DFT results

With DFT-PBEsol, we obtain for a (112̄0) slab of Cu₂SnP₂ (P3̄m1) (slab thickness = 5.7 Å) a WF of 4.64 eV.

With WC, we obtain for a (100) slab of SrRhSn (P4/nmm) (slab thickness = 13.4 Å) a WF of 3.12 eV.

Calculations on a (010) slab of La₃Pt₂NiZnSn₂ (Amm2) (slab thickness = 19.4 Å) with DFT-PBEsol yield a WF of 2.76 eV.

With DFT-PBEsol, we obtain for a (110) slab of PdAu₈ (I4/mmm) (slab thickness = 18.2 Å) a WF of 5.28 eV.

Calculations on the (110) surface of MgHfZrAg (P4mm) (8.9 Å film) with DFT-r2SCAN yield a WF of 3.79 eV.

With DFT-r2SCAN, we obtain for the (11-20) surface of Y4ZnC2Bi (P-6m2) (5.4 Å film) a WF of 3.17 eV.

With DFT-PBEsol, we obtain for a (100) slab of CrCoPt₂ (I4/mmm) (slab thickness = 5.6 Å) (remark: not the ground state) a WF of 5.11 eV.

Calculations on a (001) slab of ZrIr₄Sn₆ (I4̄2m) (slab thickness = 9.6 Å) with DFT-PBEsol yield a WF of 4.59 eV.

Calculations on the (110) surface of HfNb2CN2 (I4mm) (4.4 Å film) with HISS (remark: doubtful) yield a WF of 2.50 eV.

With DFT-PBEsol, we obtain for a slab cut parallel to the (111) plane of CmPd₃ (~7 Å thick, outermost Cm replaced by Hf) a WF of 4.82 eV.

Calculations on a (110) slab of MnFe₂Ge (F4̄3m) (slab thickness = 7.9 Å) with DFT (LDA) yield a WF of 5.00 eV.

With HISS, we obtain for the (010) surface of Co5NiGa6 (Cmmm) (18.1 Å film) (remark: doubtful) a WF of 4.60 eV.

Calculations on a (100) slab of CaPdNiP₂ (I4̄m2) (slab thickness = 8.0 Å) with DFT-HSE06 yield a WF of 3.93 eV.

With DFT-HSE06, we obtain for a (010) slab of Ti₂Nb₂CN₃ (C2/m) (slab thickness = 4.6 Å) a WF of 3.47 eV.

With DFT-HSE06, we obtain for a (100) slab of Y₃Pt (Pnma) (slab thickness = 10.5 Å) a WF of 2.69 eV.

With DFT (LDA), we obtain for a (101) slab of CaAu₄Ag₂ (I4/mmm) (slab thickness = 4.3 Å) a WF of 5.24 eV.

Calculations on a (112̄0) slab of Zn₂WMoN₄ (P6̄m2) (slab thickness = 7.2 Å) with DFT-r2SCAN (remark: doubtful) yield a WF of 4.07 eV.

Calculations on a (101̄1) slab of Pd₆AuIn₈ (R3̄) (slab thickness = 12.5 Å) with r2SCAN+SOC yield a WF of 4.37 eV.

Calculations on a (100) slab of Fe₅Rh (C2/m) (slab thickness = 12.9 Å) with DFT-HSE06 yield a WF of 3.74 eV.

With DFT-r2SCAN, we obtain for a (100) slab of CePtSi (I4₁md) (slab thickness = 8.1 Å) a WF of 3.56 eV.

Calculations on a (100) slab of CdSnZn₂Te₄ (C2/m) (slab thickness = 20.5 Å) with DFT-PBEsol yield a WF of 4.46 eV.

Calculations on the (11-20) surface of CaAu2Al (R-3m) (8.9 Å film) with rev-vdW-DF2 yield a WF of 4.27 eV.

Calculations on a (010) slab of Ti₃VC₂N₂ (Cm) (slab thickness = 4.5 Å) with DFT-PBEsol yield a WF of 3.86 eV.

With DFT-HSE06, we obtain for a (112̄0) slab of MnFeNi₂ (R3m) (slab thickness = 7.3 Å) (remark: doubtful: the result may owe much to the strain of another method's geometry) a WF of 4.01 eV.